Computed values

Formula	System	Theory	Remark	log₁₀ of the barrier-crossing rate (s⁻¹ per free site) from the gas phase at 25 °C and 1 Torr	log₁₀ of the barrier-crossing rate (s⁻¹ per free site) from the gas phase at 250 °C and 1 Torr	log₁₀ of the barrier-crossing rate (s⁻¹ per free site) from the gas phase at 600 °C and 1 Torr	log₁₀ of the surface reaction rate constant k (s⁻¹) from the adsorbed state at 25 °C	log₁₀ of the surface reaction rate constant k (s⁻¹) from the adsorbed state at 250 °C	log₁₀ of the surface reaction rate constant k (s⁻¹) from the adsorbed state at 600 °C
Si(111), with one H on each top Si atom	etch step (*Si)GeH2F + H2O(g) → *SiH + GeH2F(OH)(g) (H2O breaking the last Ge-Si back bond), 1.15 nm² cell	transition-state theory on r²SCAN+rVV10	this method missed its lab check on barriers	-20.9	-11.0	-5.5	-16.0	-4.3	2.0
α-cristobalite SiO$_{2}$(101) at a single-silanol coverage of 4.9 groups/nm²	etch step (*O)2SiCl2 + HF(g) → (*O)SiCl2F + *OH (HF breaking the Si-O back bond; once the site has reacted with 1 HCl), supercell cross-section 1.63 nm²	transition-state theory on HSE06-D3(BJ)//r²SCAN+rVV10 with a ωB97M-V cluster correction	r2SCAN+rVV10 missed its lab check on barriers	-16.7	-8.6	-4.2	-16.1	-4.0	2.3